First-principles data

r2SCAN+rVV10 predicts that the reaction GaCl3(g) → GaCl2* + Cl* (dissociative adsorption; GaCl2 goes to the As atom and Cl to the Al atom) at two bonded surface atoms (bare Al and bare As) on AlAs(110) (clean surface) (1.36 nm² cell) (remark: the saddle may be that of another motion) has a saddle-point distance R(Ga···As) of the bond formed in the reaction of 2.35 angstrom, a saddle-point distance R(Cl···Al) of the bond formed in the reaction of 2.13 angstrom and a saddle-point distance R(Ga···Cl) of the bond broken in the reaction of 3.86 angstrom.